Ga-O bond breaking by OH⁻(aq) in Ga2O3 modeled as a GaCl2(H2O)-OGa(OH)2(H2O) cluster, hydrolytic pathway, 1 M etchant, 3 added explicit waters by r²SCAN-D4/SMD//B3LYP-D4 (remark: this method missed its lab check; includes the metal's uptake of water; the metal may hold too few waters; forms with a further bridge, which can be much lower, were left out) → free energy of the pre-reaction complex with respect to the isolated reactants at 25 °C -69.3 kJ mol⁻¹, Gibbs energy of activation Δ‡G from separated reactants (gallium–oxygen bond cleavage, T = 25 °C) -41.5 kJ mol⁻¹, Gibbs free energy change from the separated reactants to the product complex at 25 °C -61.8 kJ mol⁻¹
amorphous phase of InGaZnO4 (3 K/ps quench), In atom (bonded to 5 O; to 6 O without the defect; 2.17 Å from the defect) at an O vacancy with one H 2.3 Å away (charge -1; as H on metal; the missing O was bonded to 2 In and 1 Ga; the metals nearest to the vacant site are Ga at 1.4 Å, In at 1.8 Å, In at 2.2 Å, Ga at 3.3 Å and Zn at 3.5 Å) by DFT-r2SCAN (remark: such values missed their lab check, which had only other elements; a learned potential made the glass; metals trap two of the electrons, and in HSE06 such forms are almost never as stable as charge +1) → ¹¹⁵In C_Q -269 MHz, quadrupolar asymmetry 0.76
bare InP(110), band of the antisymmetric deformation of CH3 bonded to N (3 modes per cell) at the reacting site after the step SiMe3(NMe2) → SiMe3* + NMe2*, 1.5 nm² cell by r²SCAN+rVV10 (remark: the product may have lower forms) → intensity-weighted mean harmonic frequency 1487 cm⁻¹, harmonic vibrational frequency upon H-to-D isotopic substitution 1072 cm⁻¹
the reaction SiICH3* → CH3* + SiI* on Si-terminated ZrSi2(021) (axes c < a < b) by harmonic transition-state theory on r²SCAN+rVV10//rev-vdW-DF2 (remark: the same calculation in rev-vdW-DF2 missed its lab check on barriers) → decadic logarithm of the forward rate coefficient in s⁻¹ at 200 °C -2.7, decadic logarithm of the forward rate coefficient in s⁻¹ at 300 °C -0.1, decadic logarithm of the forward rate coefficient in s⁻¹ at 400 °C 1.8, base-10 logarithm of the per-site reverse rate constant in s⁻¹ at 300 °C and unit coverages -5.4